Calculated properties

HfTi$_3$O$_8$ [No. 10], -0.5% (100) biaxial strain by SevenNet-0+D3(BJ) (machine-learned potential) → E(ε) − E(0) 0.450 meV per atom, direction-averaged in-plane stress σ$_{ip}$ (positive for tension) -1.312 GPa
zinc-blende CdTe [No. 216], +1.5% (001) biaxial strain by r²SCAN+D3(BJ) → E(ε) − E(0) 1.837 meV per atom, direction-averaged in-plane stress σ$_{ip}$ (positive for tension) 0.571 GPa
W$_3$Mo$_5$N$_8$ [No. 8], +2% (001) biaxial strain by PET-OMat-S (machine-learned potential) → E(ε) − E(0) 11.93 meV per atom, direction-averaged in-plane stress σ$_{ip}$ (positive for tension) 9.345 GPa
WMoS3Se, sheet, -1.6% uniaxial strain in its plane, at right angles to a shortest lattice vector by GFN1-xTB (tight binding) → E(ε) − E(0) 2.393 meV per atom, 2D uniaxial stress σ (positive in tension) -1.596 N/m
MgZn$_3$O$_4$ [No. 25], -3% (001) biaxial strain by rigid-ion Morse (force field) → E(ε) − E(0) 5.867 meV per atom, direction-averaged in-plane stress σ$_{ip}$ (positive for tension) -2.857 GPa
ZnSiO$_3$ [No. 155], +4.5% uniaxial deformation along [11-20] by rigid-ion Morse (force field) → E(ε) − E(0) 8.945 meV per atom, axial stress under uniaxial loading (tensile positive) 5.414 GPa
KLaHf$_2$O$_6$ [No. 121], [001] axis strained by +3%, remaining dimensions unchanged by MACE-MPA-0+D3(BJ) (machine-learned potential) → E(ε) − E(0) 11.51 meV per atom, axial stress under uniaxial loading (tensile positive) 8.632 GPa
LiLa2TaO6 [P21/c], -2% biaxial strain in the (001) plane by PBEsol → E(ε) − E(0) 5.879 meV per atom, direction-averaged in-plane stress σ$_{ip}$ (positive for tension) -3.566 GPa